First-principles data

a-InGaZnO₄ model prepared by cooling at 3 K/ps, O atom (bonded to 2 In, 1 Ga and 1 Zn; 3.96 Å from the defect) at an O vacancy holding one H (charge +1; as H on metal; the missing O was bonded to 3 In and 1 Zn; nearest metals Zn at 2.0 Å, In at 2.0 Å, In at 2.7 Å, In at 3.1 Å and Ga at 3.3 Å) / r2SCAN meta-GGA (remark: such values missed their lab check; a learned potential made the glass) / ¹⁷O C_Q 4.57 MHz / asymmetry ηQ of the quadrupole coupling tensor 0.56
amorphous In-Ga-Zn oxide (In:Ga:Zn = 1:1:2), O atom (bonded to 2 In and 2 Zn; to 2 In and 1 Zn without the defect; 3.01 Å from the defect) at interstitial H (charge -1; as a hydroxyl; nearest metals Ga at 2.5 Å, In at 2.7 Å, Ga at 2.8 Å, In at 3.0 Å and Zn at 3.1 Å) / HSE06 on r2SCAN geometries (remark: such values missed their lab check; a learned potential made the glass; the structure isn't a minimum in HSE06; metals trap two of the electrons, and in HSE06 such forms are almost never as stable as charge +1; includes a lasting rearrangement of the glass) / ¹⁷O C_Q 2.62 MHz